Computed values

Zn(C2H5)2 adsorbed on Mo(110) precovered with 5.3 I per nm², 1.12 nm² cell by rev-vdW-DF2 (remark: this method missed its lab check on clean surfaces) -> adsorbate binding energy (negative = attractive) -0.89 eV
Al(acac)Cl2 adsorbed on Al/Cu-terminated θ-CuAl2(101), acac: acetylacetonate by rev-vdW-DF2 (remark: this method missed its lab check; some starts fell apart, so it may be short-lived) -> adsorbate binding energy (negative = attractive) -1.10 eV, E_form (ref. Al(s), CH4(g), H2O(g), HCl(g), H2(g)) 0.00 eV
CO adsorbate on a tetragonal WSi2(112) slab with Si termination and a pre-existing O adlayer of 12.9 atoms nm⁻², 1.24 nm² cell by optB88-vdW//rev-vdW-DF2 (remark: the same calculation in rev-vdW-DF2 missed its lab check on clean surfaces; the surface itself rearranges; may include a further rebuilding of the surface) -> adsorbate binding energy (negative = attractive) -1.06 eV, change in adsorption energy relative to the clean surface (positive = weaker binding) -0.23 eV
Ti(N(CH3)2)2Cl2 adsorbed on Al-terminated γ-TiAl(110) precovered with 17.5 Al per nm², 1.37 nm² cell by RPBE//rev-vdW-DF2 (remark: the same calculation in rev-vdW-DF2 missed its lab check on clean surfaces) -> adsorbate binding energy (negative = attractive) 0.47 eV, change in adsorption energy relative to the clean surface (positive = weaker binding) 0.90 eV